| formula | case | method | remark | free-surface segregation energy from a substitutional site in bulk Mo (negative if bound) (solute on the Mo fracture surface) [eV] |
|---|---|---|---|---|
| Re at the Mo(110)/TaN(0001) coincidence interface with Ta-terminated WC-type TaN | 1 solute per 1.05 nm², 15:14 surface unit cell match, twist angle 0.4°, TaN strain 1.4% and -0.7% | DFT-r2SCAN | not checked against measurements; an idealized interface, with no sites tried inside the TaN; the host has moments that may be an artifact | -0.01 |